DFT results

* Ba3GaN3 in P63/m, at 600 K: DFT-r2SCAN median MFP of heat-carrying phonons 11 nm, median group speed of heat-conducting phonon modes 1.9 km/s, median relaxation time τ of the heat carriers 5.7 ps
* Ca₅N₂Se₂ in No. 12, at 300 K: DFT-r2SCAN median MFP of heat-carrying phonons 25 nm, median group speed of heat-conducting phonon modes 3.4 km/s, median relaxation time τ of the heat carriers 5.9 ps
* high-temperature B₃Ba₃O₉Y, at 600 K: DFT-r2SCAN median MFP of heat-carrying phonons 9.1 nm, median group speed of heat-conducting phonon modes 2.5 km/s, median relaxation time τ of the heat carriers 3.7 ps
* rock-salt terbium monosulfide, at 600 K: DFT-r2SCAN median MFP of heat-carrying phonons 220 nm, median group speed of heat-conducting phonon modes 2.9 km/s, median relaxation time τ of the heat carriers 70 ps
* PrBi2O4Br in P4/mmm, at 300 K: DFT-r2SCAN median MFP of heat-carrying phonons 30 nm, median group speed of heat-conducting phonon modes 2.1 km/s, median relaxation time τ of the heat carriers 15 ps
* ordered Sr₀.₂Ca₀.₈Se in No. 12, at 600 K: r2SCAN+rVV10 median MFP of heat-carrying phonons 16 nm, median group speed of heat-conducting phonon modes 2.4 km/s, median relaxation time τ of the heat carriers 6.6 ps
* hydrogen hexatitanate in No. 12, at 300 K: DFT-r2SCAN median MFP of heat-carrying phonons 37 nm, median group speed of heat-conducting phonon modes 3.6 km/s, median relaxation time τ of the heat carriers 7.5 ps
* Er3GaS6 in Cmc21, at 300 K: DFT-r2SCAN median MFP of heat-carrying phonons 64 nm, median group speed of heat-conducting phonon modes 2.4 km/s, median relaxation time τ of the heat carriers 25 ps